Calculated properties

tetragonal MoGeSi (I4mm)
functional: PET-OMat-S (machine-learned potential)
cell volume per atom: 14.4 Å³ per atom